Calculated properties

Crystal  Method  Remark  Activation enthalpy at 298 K relative to the separated reactants on the singlet surface [kJ mol⁻¹]
gas-phase formation of SiCl(NH2)3 and CH4 from SiCl(CH3)(NH2)2 and NH3 by protonolysis  CCSD(T)//ωB97X-D3(BJ)  the same calculation in ωB97M-V missed its lab check on activation energies  161.7
gas-phase formation of SiH4 and CH3OH from SiH3OCH3 and H2 by protonolysis  PBE0-D3(BJ)//ωB97X-D3(BJ)  the same calculation in ωB97M-V missed its lab check on activation energies  196.0
gas-phase formation of GeF4 and H2 from GeHF3 and HF by protonolysis  PW6B95-D3(BJ)//ωB97X-D3(BJ)  the same calculation in ωB97M-V missed its lab check on activation energies  152.8
gas-phase formation of VO(HCOO)Cl2 and HCl from VOCl3 and HCOOH by protonolysis  ωB97M-V//ωB97X-D3(BJ)  this method missed its lab check on activation energies  27.1
gas-phase formation of Si(OCH3)(OH)3 and CH3OH from Si(OCH3)2(OH)2 and H2O by protonolysis  PBE0-D3(BJ)//ωB97X-D3(BJ)  the same calculation in ωB97M-V missed its lab check on activation energies  70.1
vapor-phase protonolysis CpRh(η⁴-C4H6) + HI → Rh(CH2CHCHCH2)I + CpH  PBE0-D3(BJ)//ωB97X-D3(BJ)  the same calculation in ωB97M-V missed its lab check on activation energies; the saddle lies below the separated products  50.2
the gas-phase protolysis RuCl3F + HF → RuCl2F2 + HCl  PBE0-D3(BJ)//ωB97X-D3(BJ)  the same calculation in ωB97M-V missed its lab check on activation energies; a ground state's spin is unsure; spin-contaminated  40.6